Task: estimate the r2SCAN meta-GGA result for in-plane diffusion of Ti in the Σ = 7 (321)[1̄11] symmetric tilt grain boundary of Rh (fcc) (remark: this method missed its lab check).
Answer: segregation energy referenced to the solute's lowest-energy site in bulk Rh (negative values favor segregation) -0.03 eV